DFT results

* Na (110) on top of C-ended WC (0001) (tungsten carbide structure): r2SCAN+rVV10 reversible work per unit area to separate the interface into two free surfaces 2.11 J m-2, work of adhesion (limited to the metal's work of cohesion) 0.53 J m-2, equilibrium wetting angle θ_eq 0 degrees, interfacial distance 1.80 Å
* TiSi/diamond (111) contact: r2SCAN interface energy 3.21 J m-2